Simulation summary

r²SCAN molecular dynamics run on Cl/TiN(100) at a coverage of 5.6 atoms/nm² on the initially bare surface, recoil ejection of TiCl from the surface, 0.71 nm² cell, 0 K, one simulation of a 8.294 eV kick along the outward normal to the whole TiCl unit, which is anchored by 5 Ti-N bonds and whose Ti sits 2.25 Å below the top atom finished: force pulling the TiCl back (at 157.31 fs) = 0.19 eV/Å